Computed values

| Compound | Case | Method | Remark | Dissociation energy at 0 K [eV] |
|---|---|---|---|---|
| the gas-phase dissociation Ti(SiMe3)(OMe)3⁺ (rearranged) → Ti(OMe)3 + SiMe3⁺ | - | ωB97M-V//ωB97X-D3(BJ) | not checked against measurements | 2.81 |
| gas-phase dissociation FeCpEt(CO)2⁺ → FeEt(CO)2⁺ + Cp | - | ωB97M-V//ωB97X-D3(BJ) | not checked against measurements | 2.89 |
| the gas-phase dissociation Cr(CO)5(NH3)⁺ → Cr(CO)4(NH3)⁺ + CO | - | ωB97M-V//ωB97X-D3(BJ) | not checked against measurements; far from the other functionals; the double hybrid and the other functionals disagree; a ground state's spin is unsure | 1.00 |
| gas-phase dissociation Al(OH)(Me-amd)2⁺ → Al(Me-amd)2⁺ + OH | Me-amd: N,N'-dimethylacetamidinato | ωB97M-V//ωB97X-D3(BJ) | not checked against measurements | 2.17 |
| the gas-phase dissociation Ru(NH2)(hfac)(CO)2⁻ → Ru(hfac)(CO)2⁻ + NH2 | hfac: hexafluoroacetylacetonato | ωB97M-V//ωB97X-D3(BJ) | not checked against measurements | 1.74 |
| gas-phase dissociation VCp(OH)⁺ → V(OH) + Cp⁺ | - | ωB97M-V//ωB97X-D3(BJ) | not checked against measurements; unsure, as CCSD(T) disagrees | 5.99 |
| gas-phase dissociation Co(CO)2(NO)(py)⁺ → Co(CO)2(py) + NO⁺ | py: pyridine | ωB97M-V//ωB97X-D3(BJ) | not checked against measurements; far from the other functionals; spin-contaminated | 4.74 |
| gas-phase dissociation La(NEtMe)2(OH)⁻ → La(NEtMe)(OH)⁻ + NEtMe | - | ωB97M-V//ωB97X-D3(BJ) | not checked against measurements | 3.08 |